Simulation summary

HSE06 on r2SCAN geometries gives an O atom (bonded to 1 In and 2 Ga; 3.39 Å from the defect) at interstitial H (charge +1; as a hydroxyl; nearest metals Ga at 2.4 Å, Ga at 2.6 Å, In at 2.7 Å, Ga at 2.8 Å and Ga at 3.0 Å) in non-crystalline In–Ga–Zn oxide with [In]:[Ga]:[Zn] = 2:3:1 (remark: such values missed their lab check; a learned potential made the glass) a quadrupole coupling C_Q of ¹⁷O of 5.46 MHz.

PBEsol on HSE06 geometries predicts that an antimony dopant on a tin site neighboring a nitrogen dopant on an oxygen site in rutile SnO₂ (No. 136) (charge +1, spin 1/2, about Cs symmetry, nucleus: Sn with 5 O at 2.04 to 2.13 Å and 1 N at 2.14 Å, 2.14 Å from the atom with the most spin) (remark: the isotropic part lacks core polarization) has an isotropic ¹¹⁹Sn hyperfine coupling a of 310 MHz and an axial ¹¹⁹Sn hyperfine coupling b (A∥ = a + 2b) of 7.60 MHz.

DFT (LDA) gives a perovskite BaZrO₃ supercell of 8 formula units with 2 Ba replaced by Na and 1 O removed (lowest arrangement found, stress-free, space group Pmm2, pseudocubic axes a ≤ b ≤ c) (remark: the same calculation in r2SCAN+rVV10 missed its lab check; the cell is polar, so this may be a frozen ferroelectric's response; its symmetry isn't settled) a soft-mode frequency along a of 13 cm-1, a soft-mode frequency along b of 31 cm-1, a soft-mode frequency along c of 91 cm-1, a soft-mode share of the ionic permittivity along a of 0.17, a soft-mode share of the ionic permittivity along b of 0.32 and a soft-mode share of the ionic permittivity along c of 0.22.

DFT (r2SCAN) predicts that cobalt diffusing by the vacancy mechanism in Ni₂Al₃ (No. 164) (on Ni's site, paired with a vacancy of Ni) has a Bader charge of Co (in the lowest state) of -3.26 e, a magnetic moment of Co (in the lowest state) of 0 μB, a relaxation volume (in the lowest state) of -2.2 Å³, a shortest Co-Al distance (in the lowest state) of 2.40 Å and a shortest Co-Ni distance (in the lowest state) of 2.73 Å.